Calculated properties

Q: What does HSE06 on r²SCAN geometries give for an O atom (neighbours Zn at 1.83 Å (which has 3 O), Ga at 1.88 Å (4 O), In at 2.08 Å (4 O); 3.21 Å from the defect) at an O vacancy (charge +2; the missing O was bonded to 2 In and 1 Zn; nearest metals Zn at 2.4 Å, Zn at 2.8 Å, In at 2.9 Å, Ga at 3.9 Å and Zn at 4.0 Å) in InGaZnO4 in a low-density amorphous state at 4.75 g/cm³ (remark: such values missed their lab check; a learned potential made the glass; includes a lasting rearrangement of the glass)?
A: The quadrupole coupling C_Q of ¹⁷O is 5.01 MHz and the field-gradient asymmetry η is 0.19.

Task: estimate the HSE06 on r²SCAN geometries result for an O atom (bonded to 2 In and 1 Zn; 3.51 Å from the defect) at an O vacancy (charge +2; the missing O was bonded to 4 In; nearest metals In at 2.4 Å, In at 2.4 Å, In at 2.5 Å, In at 2.7 Å and Zn at 3.0 Å) in indium zinc oxide (amorphous, 1 In per 2 Zn) (remark: such values missed their lab check; a learned potential made the glass; the structure isn't a minimum in HSE06).
Answer: quadrupole coupling C_Q of ¹⁷O 3.56 MHz

Task: estimate the LAK on r²SCAN geometries result for an O atom (bonded to 3 In and 1 Zn; 3.63 Å from the defect) at interstitial H (charge -1; as H on metal; nearest metals In at 1.9 Å, Ga at 2.0 Å, Ga at 2.1 Å, Ga at 2.8 Å and Zn at 3.4 Å) in a-In–Ga–Zn–O with cation ratio In:Ga:Zn = 4:2:3 (remark: such values missed their lab check; a learned potential made the glass; usually not the lowest form at this charge).
Answer: quadrupole coupling C_Q of ¹⁷O 1.26 MHz

Q: What does LAK on r²SCAN geometries give for an O atom (bonded to 2 In and 1 Ga; 3.40 Å from the defect) at an O vacancy (charge 0; the missing O was bonded to 2 In and 1 Ga; nearest metals Ga at 1.6 Å, In at 2.2 Å, In at 2.6 Å, Ga at 3.0 Å and In at 3.6 Å) in indium gallium oxide (amorphous, 3 In per 1 Ga) (remark: such values missed their lab check; a learned potential made the glass)?
A: The quadrupole coupling C_Q of ¹⁷O is 4.19 MHz.

Q: What does HSE06 on r²SCAN geometries give for an O atom (bonded to 4 Zn at 1.89 to 2.00 Å) in gallium zinc oxide (amorphous, 1 Ga per 5 Zn) (defect-free, quenched sample 1) (remark: such values missed their lab check; a learned potential made the glass)?
A: The quadrupole coupling C_Q of ¹⁷O is -1.34 MHz.

Task: estimate the r2SCAN result for an O atom (bonded to 3 In; to 2 In and 1 Zn without the defect; 2.57 Å from the defect) at interstitial H (charge -1; as H on metal; nearest metals Zn at 1.6 Å, In at 2.1 Å, Zn at 2.6 Å, Zn at 2.7 Å and Zn at 3.1 Å) in a-In–Ga–Zn–O with cation ratio In:Ga:Zn = 3:1:2 (remark: such values missed their lab check; a learned potential made the glass; usually not the lowest form at this charge).
Answer: quadrupole coupling C_Q of ¹⁷O 5.08 MHz and field-gradient asymmetry η 0.40

Task: estimate the r2SCAN result for an O atom (bonded to 2 In and 1 Zn; to 2 In, 1 Ga and 1 Zn without the defect; 1.78 Å from the defect) at an O vacancy (charge +2; the missing O was bonded to 2 In and 2 Zn; nearest metals Zn at 1.9 Å, In at 2.2 Å, In at 2.3 Å, Zn at 2.6 Å and Ga at 3.2 Å) in a-In–Ga–Zn–O with cation ratio In:Ga:Zn = 5:1:6 (remark: such values missed their lab check; a learned potential made the glass).
Answer: quadrupole coupling C_Q of ¹⁷O 5.14 MHz and field-gradient asymmetry η 0.21

Task: estimate the r2SCAN result for an O atom (bonded to 4 Zn; to 3 Zn without the defect; 3.11 Å from the defect) at an O vacancy holding two H (charge 0; as two H on metals; the missing O was bonded to 1 Ga and 3 Zn; nearest metals Zn at 2.0 Å, Zn at 2.1 Å, Ga at 2.6 Å, Zn at 2.8 Å and Zn at 3.3 Å) in a-In–Ga–Zn–O with cation ratio In:Ga:Zn = 1:3:6 (remark: such values missed their lab check; a learned potential made the glass).
Answer: quadrupole coupling C_Q of ¹⁷O -2.91 MHz and field-gradient asymmetry η 0.86

Q: What does HSE06 on r²SCAN geometries give for an O atom (bonded to 1 Ga and 2 Zn at 1.79 to 1.94 Å) (the higher in coupling of 2 such) in a-In–Ga–Zn–O with cation ratio In:Ga:Zn = 3:1:1 (defect-free, quenched sample 4) (remark: such values missed their lab check; a learned potential made the glass; the sign means little, as η is near 1)?
A: The quadrupole coupling C_Q of ¹⁷O is 5.04 MHz.

Task: estimate the r²SCAN with semicore states result for an O atom (bonded to 2 Ga and 1 Zn at 1.86 to 2.01 Å) (the lower in coupling of 2 such) in a-In–Ga–Zn–O with cation ratio In:Ga:Zn = 2:2:1 (defect-free, quenched sample 1) (remark: such values missed their lab check; a learned potential made the glass).
Answer: quadrupole coupling C_Q of ¹⁷O 5.32 MHz

Task: estimate the LAK on r²SCAN geometries result for an O atom (bonded to 1 In and 3 Zn; 3.73 Å from the defect) at interstitial H (charge +1; as a hydroxyl; nearest metals Zn at 2.3 Å, Zn at 2.5 Å, Ga at 2.5 Å, In at 2.9 Å and Ga at 3.0 Å) in a-In–Ga–Zn–O with cation ratio In:Ga:Zn = 1:1:2 (remark: such values missed their lab check; a learned potential made the glass).
Answer: quadrupole coupling C_Q of ¹⁷O 2.06 MHz

Task: estimate the LAK on r²SCAN geometries result for an O atom (bonded to 3 In and 2 Zn at 2.11 to 2.32 Å) in indium zinc oxide (amorphous, 2 In per 1 Zn) (defect-free, quenched sample 1) (remark: such values missed their lab check; a learned potential made the glass; the sign means little, as η is near 1).
Answer: quadrupole coupling C_Q of ¹⁷O 1.86 MHz

Q: What does r2SCAN give for an O atom (bonded to 1 In, 2 Ga and 1 Zn at 1.96 to 2.19 Å) in a-In–Ga–Zn–O with cation ratio In:Ga:Zn = 1:3:2 (defect-free, quenched sample 5) (remark: such values missed their lab check; a learned potential made the glass)?
A: The quadrupole coupling C_Q of ¹⁷O is -1.51 MHz and the field-gradient asymmetry η is 0.40.